Simulation summary

| Crystal | Symmetry | System | Theory | Atomic volume [Å³/atom] |
|---|---|---|---|---|
| Y2OsPt3Si4 | P-4m2 | (001) biaxial strain, ε = -1.2% | DFT-PBEsol | 16.5 |
| HfTiIr4Zn2 | P4/mmm | P4/mmm order with 33% unlike pairs | DFT-r2SCAN | 14.8 |